Simulation summary

* ZnSiPAs (R3m), (11-20) surface, 3.8 Å film: WC CBM depth below vacuum 4.24 eV